hybrid DFT (HSE06) run on Ga_Hf defect near the interface between amorphous HfO2 and the amorphous In3GaZn2O8 beneath it, 5.8 Å from interface 1 in a-HfO2, coordinated by 6 O (remark: one site in one model; a metastable level; involves a charge at which the stack's own anions bond to each other; this method missed its lab check) finished: transition level above valence band of amorphous In3GaZn2O8 (+1/0) = 1.43 eV, transition level below conduction band of amorphous In3GaZn2O8 (+1/0) = 0.84 eV, transition level above valence band of amorphous HfO2 (+1/0) = 1.90 eV, transition level below conduction band of amorphous HfO2 (+1/0) = 3.66 eV
hybrid DFT (HSE06) run on Al_In defect near the interface between amorphous Al2O3 and the amorphous In3GaZn2O8 beneath it, 0.1 Å from interface 1 on the amorphous Al2O3 side (remark: one site in one model; a metastable level; the glass itself may hold the carrier; involves a charge at which the stack's own anions bond to each other; this method missed its lab check) finished: transition level above valence band of amorphous In3GaZn2O8 (+2/+1) = 1.26 eV